## Al diffusion along the Cu(111)/Ru(0001) coincidence interface, 13:12 interface supercell, azimuthal rotation 16.1°, misfit strain of -2.7% and -2.7% taken up by Ru
r²SCAN results
remark: this method missed its lab check; an idealized interface
diffusion barrier of the Al_CuV_Cu pair along [-101]: 0.87 eV
diffusion barrier of the Al_CuV_Cu pair along [1-21]: 0.87 eV
Em(Al_i) along [-101], interstitial or interstitialcy: 0.45 eV
Em(Al_i) along [1-21], interstitial or interstitialcy: 0.45 eV